First-principles data

According to r2SCAN, a Zn atom (with a share of the trapped electrons; neighbours O at 2.03, 2.13 and 2.15 Å; nearest metal Ga at 2.51 Å; 1.64 Å from the defect) at an O vacancy holding one H (charge -1; as H on metal; the missing O was bonded to 1 Ga and 2 Zn; nearest metals Zn at 1.6 Å, Ga at 1.7 Å, Zn at 2.1 Å, Zn at 2.8 Å and Zn at 3.7 Å) in low-density a-InGaZnO4 model with ρ = 5.24 g·cm⁻³ (remark: not checked against measurements; a learned potential made the glass; it may ionize in a larger cell; metals trap two of the electrons, and in HSE06 such forms are almost never as stable as charge +1; without the cell's charged background, about 0.2 eV higher per unit of positive charge; with the core hole its sign may differ) has an initial-state Zn 1s binding energy relative to the average for zinc in the defect-free film of 0.52 eV and a Zn 1s BE shift (initial state only, same atom, defective minus pristine) of 0.42 eV.